| Crystal | Symmetry | Case | Theory | Remark | Formation energy [eV] |
|---|---|---|---|---|---|
| BiSb₃Se₃Te₃ | #1 | neutral selenium monovacancy (next to 2 Bi and 4 Sb), 30-atom cell, from the pure elements | PET-MAD-S 1.6 (machine-learned potential) | doubtful: it includes the strain energy of another functional's geometry | 1.91 |
| magnesium tin nitride | #160 | neutral nitrogen monovacancy (next to 3 Mg and 1 Sn), 28-atom cell, from the pure elements | PBE | doubtful: it includes the strain energy of another functional's geometry | 0.67 |